Q: What does r²SCAN+rVV10 give for Br2 adsorbed on hydroxylated α-Al2O3(0001), with 15.3 bridging OH per nm² (coverage 0.73 per nm², intact)?
A: The shortest Br-O bond length between adsorbate and surface is 2.35 Å, the shortest O-H···Br hydrogen bond length, from surface H to acceptor Br is 2.66 Å and the largest adsorption-induced change in Br-Br bond length is 0.097 Å.